Formula, System, Method, Remark, Result
otherwise clean Si(001)-2×1 with one Ge atom occupying the closest equivalent top site that is not bonded to the site, "reaction H* + H* → H2(g) (recombinative desorption) at the two atoms of one dimer (Si-H and Si-H), surface cell area 2.36 nm²", transition-state theory on RPBE//r2SCAN+rVV10, r2SCAN+rVV10 missed its lab check on barriers, log10 of the rate constant of crossing the barrier in s⁻¹ (400 °C) -3.3; log10 of the rate constant of crossing the barrier in s⁻¹ (600 °C) 0.6; log10 of the rate constant of crossing the barrier in s⁻¹ (800 °C) 3.0; log10 of the rate constant of crossing the barrier in s⁻¹ (1000 °C) 4.7
H-terminated Si(111) with one H per top-layer Si atom, "etch step (*Si)Ge(OH)3 + HF(g) + H2O(g) → *SiH + GeF(OH)3(g) + H2O(g) (HF breaking the last Ge-Si back bond, with H2O as the proton's relay), surface unit cell of 1.15 nm²", transition-state theory on HSE06-D3(BJ)//r2SCAN+rVV10, r2SCAN+rVV10 missed its lab check on barriers, "log10 of the rate constant of crossing the barrier in s⁻¹ (from the adsorbed state, 25 °C) -29.8; log10 of the rate constant of crossing the barrier in s⁻¹ (from the adsorbed state, 250 °C) -12.1; log10 of the rate constant of crossing the barrier in s⁻¹ (from the adsorbed state, 600 °C) -2.6"
SiO₂(101) surface (α-cristobalite) bearing 4.9 OH/nm² as single silanols, "reaction O-H* + SiPh(OMe)3 → O-SiPh(OMe)2* + MeOH (first ligand exchange), surface cell area 1.63 nm²", transition-state theory on r2SCAN+rVV10, this method missed its lab check on barriers; a higher saddle may lie on the way, "log10 of the rate constant of crossing the barrier in s⁻¹ (from the adsorbed state, 100 °C) -1.4; log10 of the rate constant of crossing the barrier in s⁻¹ (from the adsorbed state, 200 °C) 1.3; log10 of the rate constant of crossing the barrier in s⁻¹ (from the adsorbed state, 300 °C) 3.1; log10 of the rate constant of crossing the barrier in s⁻¹ (from the adsorbed state, 400 °C) 4.4"
β-Si₃N₄(0001) with surface group densities of 6.0 nm⁻² for OH and 6.0 nm⁻² for NH, "etch step (*N)2(*NH)Si(OH) + HF(g) + HF(g) → (*N)2SiF(OH)···*NH2 + HF(g) (HF adding across the Si-N back bond (to *NH), with a second HF as the proton's relay), 1.50 nm² supercell", transition-state theory on HSE06-D3(BJ)//r2SCAN+rVV10, "r2SCAN+rVV10 missed its lab check on barriers; a higher saddle may lie on the way; the products lie above the transition state; the surface is metastable, as it has a lower form", "log10 of the rate constant of crossing the barrier in s⁻¹ (from the adsorbed state, 25 °C) -5.4; log10 of the rate constant of crossing the barrier in s⁻¹ (from the adsorbed state, 250 °C) 2.0; log10 of the rate constant of crossing the barrier in s⁻¹ (from the adsorbed state, 600 °C) 5.9"
"(2×1)-reconstructed Ge(100) with OH/H-capped dimers (one of each per dimer), every OH on the same side of the row", "etch step (*Ge)2(*GeH)Ge(OH) + HF(g) + H2O(g) → (*Ge)2(*GeH)GeF + H2O(g) + H2O(g) (HF replacing OH, with H2O as the proton's relay), at a site where one Ge atom starts bonded to O at 1.80, Ge at 2.44, Ge at 2.45, Ge at 2.51 Å, 1.28 nm² cell", transition-state theory on ωB97M-V//r2SCAN+rVV10 with a CCSD(T) cluster correction, r2SCAN+rVV10 missed its lab check on barriers; the products lie above the transition state, "log10 of the rate constant of crossing the barrier in s⁻¹ (from the adsorbed state, 25 °C) 0.0; log10 of the rate constant of crossing the barrier in s⁻¹ (from the adsorbed state, 250 °C) 5.3; log10 of the rate constant of crossing the barrier in s⁻¹ (from the adsorbed state, 600 °C) 8.0"